surface reaction Si2H6(ads) → SiH3SiH2(ads) + H(ads) on Ni/Si-terminated NiSi(111) initially covered with PF3 at 2.6 per nm², 1.16 nm² of surface per periodic cell; harmonic transition-state theory on rev-vdW-DF2 (remark: this method missed its lab check on clean surfaces' barriers; the layer rearranges into a higher form than its reference, and a lower one may exist); log10(k_1/s⁻¹), forward step, T = 200 °C 8.3; log10(k_1/s⁻¹), forward step, T = 300 °C 8.9; log10(k_1/s⁻¹), forward step, T = 400 °C 9.4; log10(k_rev/s⁻¹) at 300 °C, per site at unit coverages -0.7
reaction Ir(MeCp)(chd)* → Ir(cyclo[C(CH2)CHCHCHCH])(chd)* + H* on Ir(111) precovered with 5.6 CO per nm², 1.61 nm² cell, chd: 1,3-cyclohexadiene; harmonic transition-state theory on optB88-vdW//rev-vdW-DF2 (remark: the same calculation in rev-vdW-DF2 missed its lab check on clean surfaces' barriers; includes a transfer of charge that depends on the cell, and is probably overstated; may be too fast, as any rise to the separated fragments isn't counted); log10(k_1/s⁻¹), forward step, T = 200 °C 4.5; log10(k_1/s⁻¹), forward step, T = 300 °C 5.9; log10(k_1/s⁻¹), forward step, T = 400 °C 6.8
scission of surface-bound Si(CH3)3(OH) into surface-bound Si(CH3)3 and OH on W(110); harmonic transition-state theory on rev-vdW-DF2 (remark: this method missed its lab check on barriers); log10(k_1/s⁻¹), forward step, T = 200 °C 5.1; log10(k_1/s⁻¹), forward step, T = 300 °C 6.1; log10(k_1/s⁻¹), forward step, T = 400 °C 6.9; log10(k_rev/s⁻¹) at 300 °C, per site at unit coverages 1.9; log₁₀ of the surface reaction probability per collision from the gas phase at 300 °C -1.9
the reaction HCO* → CO* + H* on Rh(100); harmonic transition-state theory on optB88-vdW//rev-vdW-DF2 (remark: the same calculation in rev-vdW-DF2 missed its lab check on barriers); log10(k_1/s⁻¹), forward step, T = 200 °C 8.7; log10(k_1/s⁻¹), forward step, T = 300 °C 9.6; log10(k_1/s⁻¹), forward step, T = 400 °C 10.2; log10(k_rev/s⁻¹) at 300 °C, per site at unit coverages 1.6